Crystal  Symmetry  Case  Theory  Remark  Surface energy [J m⁻²]  expt.
Li3PSe4  I-42m, tetragonal  (100)-oriented surface, d_slab = 8.9 Å  PET-OMAD-S+D3(BJ) (machine-learned potential)  -  0.66  -
scandium tantalum germanide (ScTaGe4)  F222, orthorhombic  (110)-oriented surface, d_slab = 6.6 Å  MACE-MPA-0 (machine-learned potential)  -  1.29  -
Hf  P6/mmm, hexagonal  (0001)-oriented surface, d_slab = 10.1 Å  PBE  doubtful: it includes the strain energy of another functional's geometry  1.67  -
Ba-122 (As2BaFe2)  -  (101)-oriented surface, d_slab = 11.2 Å  PBEsol  doubtful: a missing or small moment may come from starting with too little spin, or none  1.41  -
platinum palladium silicide (PtPdSi)  I-4m2, tetragonal  (100)-oriented surface, d_slab = 6.1 Å  SevenNet-l3i5 (machine-learned potential)  doubtful  1.23  -
RbHg2 intermetallic  Imma, orthorhombic  (100)-oriented surface, d_slab = 10.6 Å  r²SCAN  doubtful: it includes the strain energy of another functional's geometry  0.27  -
magnesium zinc oxide (MgZn5O6)  P31m, trigonal  (10-10)-oriented surface, d_slab = 4.9 Å  PBE+D3  doubtful: it includes the strain energy of another functional's geometry  1.29  -
scandium zirconium carbide (ScZr2C3)  I4/mmm, tetragonal  (001)-oriented surface, d_slab = 13.8 Å  PET-OMAD-S (machine-learned potential)  -  1.69  -
Ga2AlAsSb2  Imm2  (100) surface, 6.4 Å film  SCAN  doubtful: it includes the strain energy of another functional's geometry  0.68  -
marcasite-type RuSb2  Pnnm, orthorhombic  (100)-oriented surface, d_slab = 9.0 Å  revPBE  doubtful: it includes the strain energy of another functional's geometry  1.47  -
Ga2Al2PAs3  R3m  (11-20) surface, 5.9 Å film  MACE-MPA-0 (machine-learned potential)  -  0.64  -
bridgmanite (MgSiO3)  Pnma  (100) surface, 7.4 Å film  PBE  doubtful: it includes the strain energy of another functional's geometry  1.40  -
ScTaMnCo intermetallic  P4mm, tetragonal  (110)-oriented surface, d_slab = 6.5 Å  SevenNet-0 (machine-learned potential)  -  1.80  -
phenacite-type Ge3N4  -  (0001)-oriented surface, d_slab = 4.6 Å  LDA  doubtful: it includes the strain energy of another functional's geometry  2.38  -
YPtCd intermetallic  I4mm, tetragonal  (110)-oriented surface, d_slab = 12.9 Å  PBEsol  -  1.00  -
thallium indium phosphide (TlIn2P3)  P3m1, trigonal  (11-20)-oriented surface, d_slab = 6.3 Å  r²SCAN  doubtful: it includes the strain energy of another functional's geometry  0.68  -
Cu2GaAlO4  P-3m1  (11-20) surface, 4.4 Å film  r2SCAN+D3(BJ)-ATM  -  1.58  -
CaMn2P2  P-3m1  (11-20) surface, 5.6 Å film  r²SCAN  doubtful: it includes the strain energy of another functional's geometry  1.12  -
ZnSnO3  C2/m  (001) surface, 11.8 Å film  rigid-ion Morse (force field)  -  1.06  -
NiCuAl3 intermetallic  P-3m1, trigonal  (11-20)-oriented surface, d_slab = 4.1 Å  EAM (force field)  -  1.14  -
Mg4SeTe3  Cm  (010) surface, 6.8 Å film  PET-OMat-S (machine-learned potential)  -  0.31  -
CrSi2-type Ge2Ta  -  (0001)-oriented surface, d_slab = 13.5 Å  r²SCAN  -  1.86  -
nickeline (AsNi)  -  (10-10)-oriented surface, d_slab = 6.3 Å  LDA  doubtful: it includes the strain energy of another functional's geometry  1.18  -
Cd2ClP  R3m, rhombohedral  (11-20)-oriented surface, d_slab = 8.6 Å  r²SCAN  doubtful: it includes the strain energy of another functional's geometry  0.25  -
lithium fluoride (LiF)  -  (110)-oriented surface, d_slab = 15.6 Å  r²SCAN  -  0.93  LiF (Fm-3m): surface energy = 0.34 J/m² (single crystal)
Al3P2As  P3m1  (11-20) surface, 5.9 Å film  PBEsol  -  0.97  -
half-Heusler CuMgSn  -  (110)-oriented surface, d_slab = 8.7 Å  PBEsol  -  1.04  -
zirconium titanium nitride (Zr2TiN3)  I4/mmm, tetragonal  (110)-oriented surface, d_slab = 4.5 Å  r²SCAN  doubtful: it includes the strain energy of another functional's geometry  1.54  -
HgSO4  Pmn21  (100) surface, 16.4 Å film  r²SCAN  -  0.39  -
ferroelectric LiTaO3  R3c  (11-20) surface, 10.4 Å film  SevenNet-l3i5 (machine-learned potential)  -  1.12  -
zirconium titanium oxide (ZrTiO4)  P2/c, monoclinic  (010)-oriented surface, d_slab = 11.0 Å  RPBE  doubtful: it includes the strain energy of another functional's geometry  1.24  -
hafnium nitride (HfN)  P6_3/mmc, hexagonal  (10-10)-oriented surface, d_slab = 10.9 Å  PW91  doubtful: it includes the strain energy of another functional's geometry  2.07  -